DFT results

* magnesium silicide Mg₂Si (P4/nmm, no. 129), (100) surface, film 8.3 angstroms in thickness: mBEEF (remark: doubtful) WF 3.72 eV
* platinum bismuth selenide PtBiSe (P2₁3, no. 198), (001) surface, film 9.7 angstroms in thickness: r2SCAN+SOC WF 4.50 eV
* MnFeAl₂ intermetallic (Fm3̄m, no. 225), (110) surface, film 8.2 angstroms in thickness: PBEsol WF 4.62 eV
* SrCa₂Au₃ intermetallic (P4/mmm, no. 123), (101) surface, film 13.8 angstroms in thickness: r2SCAN+SOC WF 3.12 eV